Simulation summary

Formula  Symmetry  Method  Result
Cs6K3GaSb4  P6_3/mmc  r²SCAN+rVV10  mean Bader basin volume (Cs) 41.5 Å³; mean Bader basin volume (K) 24.1 Å³; mean Bader basin volume (Ga) 25.1 Å³; mean Bader basin volume (Sb) 60.8 Å³
TaF5  Pnma  r²SCAN+rVV10  hole mass (along b) 4.1 m_e; hole mass (along a) 28 m_e; hole mass (along c) 44 m_e
Sr3Ge2Si2  Immm  DFT-r2SCAN  shear modulus 33.0 GPa; Young's modulus 80.3 GPa; Poisson ratio 0.22; density 4.21 g/cm³; hydrostatic bulk modulus 47.4 GPa; universal anisotropy index 0.15
Pd6GeSi2  P-62m  DFT-r2SCAN  resistivity times mean free path along worst axis 21.8 ×10⁻¹⁶ Ω m²
Cr2(PO4)3  P2_1/c  r²SCAN+U  volume 12 Å³ per atom
Gd2Cu2Tl  Cmmm  DFT-r2SCAN  nearest neighbours (Cu–Cu) 2.49 Å; nearest neighbours (Cu–Tl) 2.86 Å; nearest neighbours (Gd–Cu) 2.96 Å
Ra3Fe2AmO9  P-3m1  r²SCAN+U  mean Bader basin volume (Ra) 23.9 Å³; mean Bader basin volume (Fe) 8.0 Å³; mean Bader basin volume (Am) 13.3 Å³; mean Bader basin volume (O) 12.8 Å³
FeCo4  R-3m  DFT-r2SCAN  resistivity times mean free path along worst axis 7.64 ×10⁻¹⁶ Ω m²; spin polarisation of current 68 %
Ho2CuGe4O12  P-1  DFT-r2SCAN  elastic constant (C24) -19.6 GPa; elastic constant (C25) -9.4 GPa; elastic constant (C26) -3.2 GPa; elastic constant (C34) -26.1 GPa; elastic constant (C35) -11.1 GPa; elastic constant (C36) -39.5 GPa
AgCuSn2Se4  Fmm2  r²SCAN+rVV10  plasma frequency 2.97 eV; rms Fermi velocity 6.71 ×10⁵ m/s; resistivity times mean free path 43.8 ×10⁻¹⁶ Ω m²; lowest plasma frequency 1.28 eV; highest plasma frequency 4.74 eV; resistivity times mean free path along best axis 20.6 ×10⁻¹⁶ Ω m²
LiSb3O8  P2_1/c  DFT-r2SCAN  bulk modulus 152 GPa
Na2Tl3AgBr6  C2/m  r²SCAN+rVV10  nearest neighbours (Ag–Br) 2.86 Å; nearest neighbours (Na–Br) 2.95 Å; nearest neighbours (Tl–Br) 3.25 Å
CaTaRh  P4/nmm  DFT-r2SCAN  calculated band gap 0.0 eV
ScCo3Ru3P4  P-6m2  DFT-r2SCAN  magnetic moment 0.0 μB per atom
La2Ni4BiAs3  P-4m2  DFT-r2SCAN  wavelength (dip in reflectance) 420 nm; reflectance (dip in reflectance) 38 %
Hf2RhPd5  Pbam  DFT-r2SCAN  electrons per atom (filled shells, Hf 5d) 2.8; band centre from the Fermi level (filled shells, Hf 5d) -3.06 eV; electrons per atom (filled shells, Rh 4d) 8.4; band centre from the Fermi level (filled shells, Rh 4d) -2.24 eV; electrons per atom (filled shells, Pd 4d) 9.2; band centre from the Fermi level (filled shells, Pd 4d) -3.12 eV